Simulation summary

Compound  System  Functional  Remark  Cl-Si internuclear distance across the new bond in the optimized product structure [Å]
(001)-(2×1) surface of Si, clean away from the reaction site  reaction BCl* → B* + Cl* (decomposition of an adsorbed fragment; the group's Cl moves to a surface Si atom that is bonded to its site) bridging neighbouring atoms of two dimers in one row (Si and Si), slab model with a 2.36 nm² lateral cell  r²SCAN+rVV10  a state with two lone dangling bonds may have a lower, spin-polarized form; the surface rearranged as it relaxed  2.07